r²SCAN predicts that an O atom (bonded to 2 In and 1 Ga; 3.16 Å from the defect) at an O vacancy (charge +2; the missing O was bonded to 2 In and 1 Zn; nearest metals In at 2.5 Å, Zn at 2.6 Å, In at 2.7 Å, Ga at 3.3 Å and Ga at 3.6 Å) in low-density amorphous InGaZnO4 (4.75 g/cm³) (remark: such values missed their lab check; a learned potential made the glass; the structure isn't a minimum in HSE06; includes a lasting rearrangement of the glass) has a ¹⁷O quadrupole coupling constant (C_Q) of 5.35 MHz and an electric-field-gradient (EFG) asymmetry η of 0.22.

harmonic transition-state theory on RPBE//rev-vdW-DF2 predicts that the reaction CH3CH2OH* → CH3CH2O* + H* on Ru(0001) precovered with 1.3 PhEt per nm² (1.59 nm² cell, PhEt: ethylbenzene) (remark: any barrier to entering the layer is left out) has a decadic logarithm of the reactive sticking coefficient at 300 °C in the absence of blocking by the layer of -11.3.

r2SCAN+rVV10 predicts that a full inhibitor layer of phenylphosphonic acid (bound by PhPO3H2 → PC6H6O3* + ½ H2) on bare molybdenum(110) (2.0 molecules per nm² in a 1.54 nm² surface cell) (remark: this method missed its lab check on layers' densities and losses) has a mean energy of reaction per molecule of -5.40 eV and a reaction energy for refilling the vacancy left by the most weakly bound molecule of -5.62 eV.

ωB97M-V//ωB97X-D3(BJ) gives gaseous InMe(PH3) (name: methyl(phosphine)indium) a C 2p weight in the hole orbital created by vertical ionization of 34 %, an In 5s weight in the hole orbital created by vertical ionization of 30 %, an In 5p weight in the hole orbital created by vertical ionization of 24 %, a weight of the vertical-ionisation hole orbital outside the span of the occupied free-atom shells of 5 % and an rms radius of the hole orbital for vertical ionization of 2.0 Å.

HSE06 predicts that Sb on Al's site in wurtzite AlN (P63mc) (remark: a charge may not be stable; the host's gap may be too narrow) has an E(0/-) - E_VBM of 4.76 eV, an E_CBM - E(0/-) of 0.84 eV, an E(-/2-) - E_VBM of 4.80 eV and an E_CBM - E(-/2-) of 0.79 eV.

rev-vdW-DF2 on r2SCAN+rVV10 geometries gives one Hf atom on free-standing monolayer 1T-SnS2 with one S vacancy in the upper face (remark: the same calculation in r2SCAN+rVV10 missed its lab check; a lower state that displaces an atom of the sheet isn't counted) a binding energy at the most stable site, relative to the free atom (positive = bound) of 9.38 eV and an energy relative to an adatom on the pristine sheet at its deepest site of -2.51 eV.

PBE0-D3(BJ) gives the gas-phase reaction Cu(iPr-amd) → CuH + CH3CH(CH3)NC(CH3)NC(CH3)CH3 (iPr-amd: N,N'-diisopropylacetamidinate) an abs(ν_imag) at the TS of 750 cm-1, a C-H bond length in the transition state (breaking bond) of 1.65 Å, a Cu-N bond length in the transition state (breaking bond) of 2.603 Å and a r(Cu···H) of the newly forming bond in the transition structure of 1.514 Å.

PBEsol ΔSCF on r2SCAN+rVV10 geometries predicts that a C atom (bonded to H, 2 C and Hf; one of 2 alike) of intact adsorbed HfCp(NMe2)3 on clean (001)-oriented C54 TiSi2 surface (θ = 0.64 nm⁻²) (remark: not checked against measurements; the thin slab distorts; the surface is metastable, as it has a lower form; partly dissociated, with a bond stretched by over 18%) has a core-level C 1s binding-energy shift (relative to C bonded to H, 2 C and Hf in gaseous HfCp(NMe2)3, after adding the adsorbate-free surface's work function) of -1.71 eV.

r²SCAN predicts that Pt at an interstitial site (Pt_i) in α-quartz SiO2 (P3221) (M_tot = 0 μ_B at q = 0, M_tot = 1 μ_B at q = -1) (remark: one charge is never the lowest (negative U)) has a mass-weighted structural difference ΔQ = (Σ mi ΔR_i²)^½ between charge states 0 and -1 of 10.26 amu^½ Å and a maximum atomic displacement between charge states 0 and -1 of 0.61 Å.

HSE06-D3//r2SCAN+rVV10 gives AlMe3 adsorbed on bare β-Si3N4(10-10) (coverage 0.76 per nm², reacted: split into AlCH3 (on N) and 2 × CH3 (on Si), 2 Al-C bonds opened) (remark: not checked against measurements) a reactive adsorption energy (against half a free Al2Me6 molecule) of -8.02 eV.

r²SCAN gives an O atom (bonded to 3 In and 1 Ga; 3.21 Å from the defect) at interstitial H (charge +1; as a hydroxyl; nearest metals In at 2.6 Å, In at 2.7 Å, In at 2.7 Å, Ga at 2.9 Å and In at 3.0 Å) in amorphous mixed oxide of indium, gallium and zinc in the atomic proportions 10:1:1 (remark: such values missed their lab check; a learned potential made the glass) a ¹⁷O quadrupole coupling constant (C_Q) of -2.33 MHz and an electric-field-gradient (EFG) asymmetry η of 0.20.

PBE0-D3(BJ)//ωB97X-D3(BJ) gives the reaction SnBr3I(g) + e⁻ → SnBr3⁺(g) + I(g) + 2e⁻ (remark: not checked against measurements) a thermochemical threshold at 0 K of 10.59 eV.

ωB97M-V/SMD//B3LYP-D4 with no outer waters gives the aqueous conversion of [ZnCl3(H2O)]⁻ (tetrahedral, singlet) to [ZnCl3]⁻ (trigonal planar, singlet) (balancing H2O in the liquid state) (remark: not checked against measurements) a ΔG°(25 °C) of 17.7 kJ mol⁻¹.

r2SCAN (VASP) predicts that interstitial argon at a coherent (111) twin boundary in Si (Fd-3m) (defect charge of 0) (remark: not checked against measurements) has a minimum segregation energy over the fault sites (E_seg < 0 when bound) of -1.736 eV.

transition-state theory on r2SCAN-D4//PBE0-D3(BJ) gives the gas-phase reaction S(NEtMe)2 → SH(NEtMe) + MeN=CHMe (remark: not checked against measurements) a decadic logarithm of k∞ in s⁻¹ at a temperature of 200 °C of -25.7, a decadic logarithm of k∞ in s⁻¹ at a temperature of 300 °C of -18.8 and a decadic logarithm of k∞ in s⁻¹ at a temperature of 400 °C of -14.0.

r2SCAN+rVV10 predicts that SiH3(NMe2) adsorbed on amorphous HfO2 with 6.7 OH per nm² (adsorbed as the whole molecule, 0.84 per square nanometre) (remark: one small patch, and a learned potential made the glass) has a minimum N-Hf distance between adsorbate N and surface Hf of 2.60 Å, a largest adsorption-induced change in Si-N bond length of 0.069 Å and a largest adsorption-induced change in C-N bond length of 0.027 Å.

LAK + Boltzmann transport with a constant mean free path gives CaBe2Ge2-type SrPt2As2 (r2SCAN lattice parameters and atomic positions) (remark: the same calculation in r2SCAN missed its lab check; so anisotropic that a polycrystal's value can lie far from the mean) a 295 K Hall concentration (unsigned, from the mean Hall coefficient) of 3.17 ×10²² cm⁻³ and a Hall mobility μH at 295 K per nanometer of mean free path of 1.27 cm2/V·s.

HSE06 predicts that Si dangling-bond defect of the Si_2O≡Si type near the interface of HfSiO4 on Si(001) (0.6 Å into the Si from interface 2, the lower (001) face of Si against HfSiO4, total charge 0, reaction: Si• + H2O → Si-OH + H) (remark: one path at one site in one model; the bonds that change differ from those named; the released atom ends up bonded, not free; the products have a lower arrangement; not checked against measurements) has a reverse energy barrier of 0.70 eV.

LAK on r2SCAN geometries predicts that an O atom (neighbours Ga at 1.89 Å (which has 4 O), Ga at 2.05 Å (5 O); H at 1.005 Å; 1.01 Å from the defect) at interstitial H (charge 0; as a hydroxyl; nearest metals Ga at 2.1 Å, Ga at 2.4 Å, Ga at 2.6 Å, Ga at 2.9 Å and Ga at 3.4 Å) in Ga2O3 in the amorphous state (remark: a learned potential made the glass; this form is never the stable one in HSE06) has a Ns↑ − Ns↓ in the atom's PAW sphere of 0.010 electrons and a p-orbital spin population in the atom's PAW sphere of 0.081 electrons.

rev-vdW-DF2 predicts that AlMe2(OiPr) adsorbed on bare TiN(100) (coverage 0.86 per nm², intact) (remark: the same calculation in r2SCAN+rVV10 missed its lab check; counts from the monomer, though the vapour can be largely dimers) has an adsorption energy (negative if bound) of -2.45 eV.

CCSD(T)//ωB97X-D3(BJ) predicts that gaseous TaEt (name: ethyltantalum) (remark: not checked against measurements) has an ionization energy without geometry relaxation of 6.88 eV, an adiabatic ionisation energy to the rearranged cation of 6.72 eV, a vertical electron affinity of 0.51 eV, an electron affinity E(optimized neutral) − E(optimized anion) of 0.61 eV and a vertical electron detachment energy of the anion of 0.65 eV.

r2SCAN-D4/SMD//B3LYP-D4 predicts that F⁻ attack on SiH3-OH with Si–O bond breaking in aqueous medium (explicit solvation by 3 further H2O, 1 mol dm⁻³ etchant, by an associative mechanism) (remark: this method missed its lab check) has a ΔGRC relative to isolated reactants (T = 25 °C) of 14.5 kJ mol⁻¹, a relative Gibbs energy of TS1 (Si-F formation, 25 °C, separated reactants taken as zero) of 36.7 kJ mol⁻¹, a G(adduct intermediate) − G(separated reactants) at 25 °C of 28.7 kJ mol⁻¹ and a relative free energy of the product complex (PC) at 25 °C, with the sum of the isolated reactants set to zero of 29.7 kJ mol⁻¹.

r2SCAN (VASP) predicts that zirconium occupying the silicon site at a fault with the (4,1) stacking sequence on the (0001) plane of C1 Si1 (P63mc) (4H phase, Zhdanov symbol read toward the Si-terminated face, defect charge 0, with respect to its quasi-cubic bulk site) (remark: not checked against measurements) has a segregation energy in a cubic-stacked layer 0.3 Å from the fault centre towards the cation face of 0.224 eV, a segregation energy E_seg (negative if favorable) in locally cubic stacking, 2.2 Å from the fault center on the anion-face side of 0.234 eV, a site energy at 2.8 Å from the fault center toward the cation face (hexagonal stacking) of 0.218 eV, a segregation energy E_seg (negative if favorable) in locally cubic stacking, 4.7 Å from the fault center on the anion-face side of 0.010 eV and a site energy at 10.4 Å from the fault center toward the cation face (hexagonal stacking) of 0.254 eV.

PBEsol predicts that Gd–Sc co-doped polar o-phase HfO2 (Pca2_1) with Gd on 6.25% and Sc on 6.25% of cation sites, compensated by vacancies on 3.12% of O sites (fully relaxed Hf28Gd2Sc2O62 supercell, one special quasi-random structure) (remark: not checked against measurements) has an average high-frequency dielectric constant ε∞ of 5.04.